r2SCAN+rVV10 run on free-standing (001) slab of polar orthorhombic (Pca21) Hf0.5Zr0.5O2 with 6 cation layers, polar axis c, Hf and Zr in alternate planes, with 2 × (O replaced by NH) on each face per 26 Å² cell, faces named by its polarization as cut (remark: not checked against measurements) finished: ΔE_bulk of the parent phase relative to the m-phase (P21/c) = 39.3 meV per cation
LDA on r2SCAN+rVV10 geometries run on free-standing (111) slab of polar orthorhombic (Pca21) HfO2 with 5 cation layers, polar axis: c, adsorbed HCl: 3 per face, cell area: 45 Å² (remark: not checked against measurements) finished: ΔE_bulk of the parent phase relative to the m-phase (P21/c) = 48.6 meV per cation
r2SCAN on r2SCAN+rVV10 geometries run on free-standing (001) slab of polar orthorhombic (Pca21) ZrO2 with 2 cation layers, c-axis polarization, per 27 Å² cell: 1 extra OH⁻ on the positive side, 1 extra H⁺ on the negative side (remark: not checked against measurements) finished: ΔE_bulk of the parent phase relative to the m-phase (P21/c) = 50.0 meV per cation